First-principles data

crystal, case, functional, remark, result
"diamond(100)-(2×1), with one H on each dimer atom", "band of the C-H stretch of CH bonded to three C (mixed with the motion of the slab's own bonds; 16 modes per cell), simulation cell of 1.0 nm²", rev-vdW-DF2, not checked against measurements, IIR per cell (E ⊥ surface) 150 km/mol
the reaction C2H5* + O* → C2H4* + OH* on Co(0001), -, RPBE//rev-vdW-DF2, -, barrier height from the separately adsorbed reactants 1.04 eV